r²SCAN run on Pt3Au (Pm-3m, No. 221) finished: Θ_D (elastic) = 218.5 K
PBE run on TiMoGe2 (P-6m2, No. 187) finished: Θ_D (elastic) = 407.3 K
MACE-MPA-0 (machine-learned potential) run on MgZnAl4S8 (F-43m) finished: Θ_D (elastic) = 469.9 K
r²SCAN run on Ga2AsSb (Pmc2_1, No. 26) finished: Θ_D (elastic) = 302.2 K
PBE+D3(BJ) run on Ba2LaSbO6 (C2/m, No. 12) finished: Θ_D (elastic) = 296.1 K
MACE-MPA-0+D3(BJ) (machine-learned potential) run on TiSiO4 (I4_1md, No. 109) finished: Θ_D (elastic) = 920.4 K
MACE-MPA-0 (machine-learned potential) run on Cd2SO (P4/mmm, No. 123) finished: Θ_D (elastic) = 298.1 K
PET-MAD-S 1.6+D3(BJ) (machine-learned potential) run on In2Sc5N7 (C2/m, No. 12) finished: Θ_D (elastic) = 715.0 K
MACE-MPA-0 (machine-learned potential) run on Ge3C (P-4m2, No. 115) finished: Θ_D (elastic) = 336.1 K
PBE run on Cu3In2AlO6 (C2/m, No. 12) finished: Θ_D (elastic) = 399.0 K
MACE-MPA-0 (machine-learned potential) run on CsYHgS3 (Cmcm, No. 63) finished: Θ_D (elastic) = 195.4 K
PBEsol run on LiCuIn2Te4 (I-4, No. 82) finished: Θ_D (elastic) = 175.6 K
PBEsol run on HfWC (P3m1) finished: Θ_D (elastic) = 385.5 K
GFN1-xTB (tight binding) run on CuAu-ordered Ga2AsP finished: Θ_D (elastic) = 315.5 K
PBEsol run on GaBNP (Pmn2_1, No. 31) finished: Θ_D (elastic) = 760.8 K
PBE run on CeZr3O8 (Pm-3m, No. 221) finished: Θ_D (elastic) = 557.3 K, m_h* (harmonic average over directions) = 1.584 mₑ
MACE-MPA-0+D3(BJ) (machine-learned potential) run on KNaBiNbO6 (F-43m, No. 216) finished: Θ_D (elastic) = 514.6 K
PET-MAD-S 1.6 (machine-learned potential) run on LaThRu6B4 (P6/mmm, No. 191) finished: Θ_D (elastic) = 454.2 K
PET-MAD-S 1.6 (machine-learned potential) run on RbKTiCl6 (F-43m, No. 216) finished: Θ_D (elastic) = 189.4 K
SevenNet-l3i5 (machine-learned potential) run on LiAgTa2O6 (R32, No. 155) finished: Θ_D (elastic) = 432.1 K
SevenNet-l3i5 (machine-learned potential) run on Ni3Ir (Pm-3m, No. 221) finished: Θ_D (elastic) = 398.0 K
LDA run on ZnCd3Te4 (P-43m, No. 215) finished: Θ_D (elastic) = 179.6 K
LDA run on In4Sb2AsP (P-42m, No. 111) (remark: doubtful) finished: Θ_D (elastic) = 217.4 K
MACE-MPA-0 (machine-learned potential) run on SnSiSe4 (P2_1/c, No. 14) finished: Θ_D (elastic) = 200.4 K